{"formula": "ferroelectric lithium niobate", "case": "-2% (0001) biaxial strain", "xc": "r2SCAN meta-GGA", "ε(0)": 31.7, "measured": "unstrained LiNbO3 (R3c): static permittivity = 28 (single crystal, along polar axis)"}
{"formula": "Pt-Ni compound PtNi4", "sg": "I4/m", "case": "uniaxial strain ∥ [110]: -4.5%", "xc": "N12", "calculated band gap E_g [eV]": 0.00}
{"formula": "Ba2AuAs", "sg": "R-3m", "xc": "r2SCAN meta-GGA", "relative energy vs. the Fm-3m polymorph [meV/atom]": 40.13}
{"formula": "MgMoN2", "sg": "P63/mmc", "case": "+2.4% biaxial strain in the (11-20) plane", "xc": "r2SCAN meta-GGA", "E_strained − E_unstrained [meV/atom]": 19.19, "half-trace of the in-plane stress tensor (compression negative) [GPa]": 13.00}